Calculated properties

LiNiMnO4 in Imma was studied in r2SCAN+U shifted to the HSE06 gap, where its refractive index na at 589 nm equals 2.66, its index of refraction along b at a wavelength of 589 nm equals 2.65 and its index of refraction along c at a wavelength of 589 nm equals 2.52.